When Co4 Hf3 Ni4 Zn4 Zr1 in P-43m is calculated with HSE06 (remark: doubtful: it includes the strain energy of another functional's geometry), the mixing enthalpy with respect to F-43m ZrCoNiZn and F-43m HfCoNiZn is 0.210 meV/atom.